Ru(acac)2(CO)2 adsorbed on Ru(0001) precovered with 1.3 acac per nm², 1.59 nm² cell, acac: acetylacetonate
functional: rev-vdW-DF2
maximum Ru-C bond length within the adsorbate: 2.13 angstrom

m-ZrO₂, Mg dopant on a Zr site, charge 0, atom: O with 1 O at 1.49 Å, 1 Mg at 2.06 Å and 1 Zr at 2.22 Å, 2.1 Å from the defect
functional: HSE06 ΔSCF on r²SCAN geometries
remark: such values missed their lab check
O 1s binding energy shift with respect to the corresponding site in the pristine bulk: 2.30 eV
O 1s XPS chemical shift vs. the mean of all oxygen sites in the defect-free crystal: 2.05 eV

am-InGaZnO₄, O atom (bonded to 2 In and 1 Ga; 3.06 Å from the defect) at an O vacancy holding one H (charge -1; as H on metal; the missing O was bonded to 3 In and 1 Ga; nearest metals In at 1.6 Å, In at 1.8 Å, In at 2.2 Å, Zn at 3.5 Å and Ga at 3.6 Å)
functional: r2SCAN
remark: such values missed their lab check; a learned potential made the glass; metals trap two of the electrons, and in HSE06 such forms are almost never as stable as charge +1
¹⁷O quadrupolar coupling constant C_Q: 4.49 MHz
EFG tensor asymmetry: 0.42

MoOCl₂ on the Mo/Si-terminated (110) surface of tetragonal MoSi₂
functional: optB88-vdW//rev-vdW-DF2
remark: the same calculation in rev-vdW-DF2 missed its lab check
binding energy to the surface (negative if bound): -4.56 eV
E_f (vs. Mo(s), HCl(g), H₂O(g), H₂(g)): -3.79 eV

180° domain wall on the (31-40) plane in wurtzite BeO, IDB* model, kink interval 3½ cells, step mechanism: kink motion, biaxial strain (in the plane perpendicular to the polarization axis): -4%
functional: HSE06 on r²SCAN+rVV10 geometries
remark: not checked against measurements
wall energy: 272.7 mJ/m²
DW migration barrier (whole wall, one step): 186.4 mJ/m²

gaseous InCl3(NHMe2), name: trichloro(dimethylamine)indium
functional: ωB97X-D3(BJ)
Hirshfeld charge of the indium atom: 0.53 e
Hirshfeld charge per Cl atom: -0.28 e
Hirshfeld charge on the dimethylamine ligand: 0.31 e

gas-phase reaction SiH3(NH2) → SiH3 + NH2
functional: ωB97M(2)//PBE0-D3(BJ)
remark: not checked against measurements
BDE at 298 K: 433.6 kJ/mol

SiCl₃OCH(CH₂N(CH₃)₂)(CH₃)_ad → dmap_ad + SiCl₃_ad at the (111) surface of NiSi₂ (Si-terminated), dmap: 1-dimethylamino-2-propoxide
functional: rev-vdW-DF2
remark: this method missed its lab check; a lower path, on which other bonds change too, may exist; only an estimate, as no saddle converged
E_a from the adsorbed reactant: 1.46 eV
transition-state energy relative to the gas-phase reactant: 0.31 eV